Calculated properties

At the PBEsol level, wurtzite AlN with Ti on 2.08% of the cation sites and C on 2.08% of the anion sites (stress-free, one quasi-random Al47TiCN47 cell) shows a static relative permittivity εr normal to c at constant strain of 8.44 and an εzz (static, z ∥ c) at constant strain of 10.28.

At the r2SCAN+rVV10 level, wurtzite AlN with Zn on 4.17% of the cation sites and Ta on 2.08% of the cation sites (stress-free, one quasi-random Al45Zn2TaN48 cell) shows a static relative permittivity εr normal to c at constant strain of 8.08 and an εzz (static, z ∥ c) at constant strain of 9.68.

At the r2SCAN+rVV10 level, wz-AlN:Zn,Hf with 16.7% Zn and 16.7% Hf as percentages of all cation sites ((0001) thin film under -1% biaxial strain, one quasirandom Al32Zn8Hf8N48 supercell) (remark: not checked against measurements) shows a static relative permittivity εr normal to c at constant strain of 9.36 and an εzz (static, z ∥ c) at constant strain of 12.44.

According to PBEsol, wz-Al0.75Sc0.25N:Ca,Zr with 8.33% Ca and 8.33% Zr as percentages of all cation sites (0 GPa, Al28Sc12Zr4Ca4N48 quasirandom supercell, single configuration) has a static relative permittivity εr normal to c at constant strain of 10.70 and an εzz (static, z ∥ c) at constant strain of 15.92.

At the LDA level, wurtzite GaN with Gd on 16.7% of the cation sites ((0001) film at +2% biaxial strain, one quasi-random Ga40Gd8N48 cell) (remark: not checked against measurements) shows a static relative permittivity εr normal to c at constant strain of 11.60 and an εzz (static, z ∥ c) at constant strain of 13.73.

According to r2SCAN+rVV10, lutetium-doped wurtzite Al0.83Sc0.17N (8.33% of cation sites) (0 GPa, Al36Sc8Lu4N48 quasirandom supercell, single configuration) has a static relative permittivity εr normal to c at constant strain of 9.01 and an εzz (static, z ∥ c) at constant strain of 11.83.

At the LDA level, wurtzite Zn0.67Mg0.33O with uncompensated vacancies on 6.25% of the O sites (stress-free, one quasi-random Zn32Mg16O45 cell) (remark: not checked against measurements) shows a static relative permittivity εr normal to c at constant strain of 8.34 and an εzz (static, z ∥ c) at constant strain of 9.32.

According to HSE06, wurtzite-type ZnO containing Sc at 4.17% of cation sites and charge-balancing cation vacancies at 2.08% of cation sites (0 GPa, Zn45Sc2O48 quasirandom supercell, single configuration) (remark: not checked against measurements) has a static relative permittivity εr normal to c at constant strain of 8.21 and an εzz (static, z ∥ c) at constant strain of 9.56.

At the r2SCAN+rVV10 level, wz-AlN:Zn,W with 25% Zn and 8.33% W as percentages of all cation sites (0 GPa, Al32Zn12W4N48 quasirandom supercell, single configuration) (remark: the gap is narrow, which makes responses unsure) shows a static relative permittivity εr normal to c at constant strain of 10.52 and an εzz (static, z ∥ c) at constant strain of 11.89.

According to LDA, B4 Zn0.67Mg0.33O with 4.17 uncompensated O vacancies per 100 O sites (0 GPa, Zn32Mg16O46 quasirandom supercell, single configuration) (remark: not checked against measurements) has a static relative permittivity εr normal to c at constant strain of 8.06 and an εzz (static, z ∥ c) at constant strain of 9.03.

According to LDA, wurtzite AlN with Zr on 6.25% of the cation sites and compensating vacancies on 2.08% of the cation sites ((0001) film at -1% biaxial strain, one quasi-random Al44Zr3N48 cell) (remark: not checked against measurements) has a static relative permittivity εr normal to c at constant strain of 8.57 and an εzz (static, z ∥ c) at constant strain of 12.19.

At the PBEsol level, wz-AlN:Mg,Ge with 25% Mg and 25% Ge as percentages of all cation sites (0 GPa, Al24Mg12Ge12N48 quasirandom supercell, single configuration) shows a static relative permittivity εr normal to c at constant strain of 9.13 and an εzz (static, z ∥ c) at constant strain of 10.37.

According to PBEsol, wz-AlN:Mg,Si with 16.7% Mg and 16.7% Si as percentages of all cation sites ((0001) thin film under +2% biaxial strain, one quasirandom Al32Mg8Si8N48 supercell) (remark: not checked against measurements) has a static relative permittivity εr normal to c at constant strain of 9.09 and an εzz (static, z ∥ c) at constant strain of 10.51.

According to r2SCAN+rVV10, scandium-doped wurtzite GaN (8.33% of cation sites) ((0001) thin film under +2% biaxial strain, one quasirandom Ga44Sc4N48 supercell) (remark: not checked against measurements) has a static relative permittivity εr normal to c at constant strain of 10.44 and an εzz (static, z ∥ c) at constant strain of 11.59.

According to r2SCAN, scandium-doped wurtzite AlN (41.7% of cation sites) ((0001) thin film under +1% biaxial strain, one quasirandom Al28Sc20N48 supercell) (remark: not checked against measurements) has a static relative permittivity εr normal to c at constant strain of 9.94 and an εzz (static, z ∥ c) at constant strain of 15.16.

At the PBEsol level, B-substituted wurtzite AlN (16.7% of all cation sites) with substitution limited to every second c-plane cation layer (fully relaxed Al40B8N48 supercell) shows a static relative permittivity εr normal to c at constant strain of 9.43 and an εzz (static, z ∥ c) at constant strain of 10.18.